Calculated properties

We ran r²SCAN on Ru2AlGe2 [P4/mmm] and found that its net spin moment is 0.00 μB/atom.
We ran r2SCAN+rVV10 on B$_{3}$Cd$_{2}$Ir$_{4}$ [P$\bar{3}$m1] (remark: the magnetic order is undecided) and found that its net spin moment is 0.07 μB/atom.
When LiRh2Ge [Fm-3m] is calculated with GGA-PBEsol, the net spin moment is 0.00 μB/atom.
We ran HSE06+D3 on aluminium arsenite [R$\bar{3}$] and found that its net spin moment is 0.00 μB/atom.